K₂Li₂PbO₄ (space group C2/m), neutral vacant K site, 27-atom supercell, referenced to the pure elements by r2SCAN+rVV10 → formation enthalpy 4.02 eV